{"compound": "CoSi2", "space_group": "No. 225", "system": "(111) cleavage through a layer of substitutional Sc on Co sites, C1 fluorite type, Sc density 2.05 nm⁻² (1/4 planar primitive cells), cell kept neutral, split between atomic planes 1.53 Å apart, Si as the outermost layer on each side", "method": "r²SCAN+rVV10 on r²SCAN geometries", "remark": "not checked against measurements", "W_sep(with Sc) − W_sep(pure) per Sc atom for rigid cleavage [eV]": -1.32, "ideal cleavage strength (rigid separation, estimated at the opening where the r2SCAN stress peaks) [GPa]": 28.9, "peak traction change Δσ_max/σ_max,0 relative to the pure crystal (estimated at the r²SCAN peak opening) [%]": -9.2}